First-principles data

Calculations on a freestanding Hf0.5Zr0.5O2 membrane with (101) faces and 8 cation layers, derived from the polar oIII polymorph (Pca2_1) (P ∥ c, alternating Hf/Zr planes, 1 × (OH⁻ on the P+ face, H⁺ on the P− face) adsorbed per 37 Å²) with r2SCAN+rVV10 (remark: not checked against measurements) yield an avg. bond length (cation layer no. 7 from the +P surface) of 2.134 Å and an avg. bond length (cation layer no. 8 from the +P surface) of 2.071 Å.